fluorite-type PtGa2 [Fm-3m] by GGA-PBEsol -> formation energy from the elements -0.58 eV per atom
LaPt2B2C [I4/mmm] by r²SCAN -> formation energy from the elements -0.75 eV per atom
Hf2ZrC2N [P-3m1] by r²SCAN -> formation energy from the elements -1.43 eV per atom
Li2CN2 [I4/mmm] by PET-OMat-S (machine-learned potential) -> formation energy from the elements -0.77 eV per atom
Al2Sn [Fm-3m, no. 225] by r2SCAN+D3(BJ)-ATM -> formation energy from the elements 0.40 eV per atom
VZrC2 [R-3m, no. 166] by r²SCAN -> formation energy from the elements -0.72 eV per atom
zircon-type LuVO4 [I41/amd] by LDA -> formation energy from the elements -3.31 eV per atom
RuRhAl2 [P4/mmm, no. 123], 1 + 1 superlattice by PET-OMAD-S (machine-learned potential) -> formation energy from the elements -0.90 eV per atom